At the HSE06 hybrid DFT level, ZnHgCa2S4 in I-4 shows a theoretical direct band gap of 3.13 eV.

According to r2SCAN meta-GGA, Zr5Sc2O13 in R3 has a theoretical band gap Eg of 4.44 eV.

According to r2SCAN meta-GGA, the Zr3Si(210) surface in P42/n has a surface formation energy of 1.96 J/m².

According to HSE06 hybrid DFT, HgCs2Br4 in P21/c has a theoretical direct band gap of 3.74 eV.

According to r2SCAN+rVV10, Sc5Sb4S in R-3m has a hyperbolic window width ΔE of 0.08 eV, a chroma of 3, a L* of 71.6, a CIE a* of -1, a b* of 2 and a minimum principal-axis plasma energy ħω_p,min of 1.76 eV.

At the r2SCAN+U with the gap of HSE06, with independent particles level, double perovskite MoNiBa2O6 in Fm-3m (gap: HSE06, wavelength: 250, period: 100, width: 30, height: 150) shows a real part of the film's complex refractive index at 250 nm of 3.28 and an extinction coefficient k of the film at 250 nm of 1.54.

At the r2SCAN meta-GGA level, the RhRu3(20-21) surface in P63/mmc shows a surface formation energy of 2.97 J/m².

At the r2SCAN meta-GGA level, Ga2LiAsSe2 in I-4m2 shows an atomic volume of 23.1 Å3/atom.

According to HSE06 with spin-orbit coupling where it matters, at 300 K, Ba3Ge2As4 in P21/c has a conduction-band DOS effective mass from HSE06 of 1.45 m_0.

According to r2SCAN meta-GGA, the Cd4SrLi(11-20) surface in P-6m2 has a surface formation energy of 0.73 J/m².

According to r2SCAN+U, MnNaAsO4 in Pnma (remark: without scattering by spins) has a lattice thermal conductivity along the a axis at room temperature from the Boltzmann transport equation with r2SCAN+U of 2.42 W m-1 K-1, a lattice contribution to the thermal conductivity along b at room temperature (Peierls–Boltzmann equation, r2SCAN with a Hubbard U correction) of 3.41 W m-1 K-1, a c-axis lattice thermal conductivity at room temperature from the Boltzmann transport equation with r2SCAN+U of 3.04 W m-1 K-1, a lattice thermal conductivity along the most conductive direction at room temperature (BTE, r2SCAN+U) of 3.41 W m-1 K-1 and an average lattice thermal conductivity of the isotopically pure crystal at room temperature (BTE, r2SCAN+U) of 2.96 W m-1 K-1.

According to r2SCAN+U, NaMn3C4O12 in P-1 has a shear modulus μ of 43 GPa and an elastic modulus (E) of 112 GPa.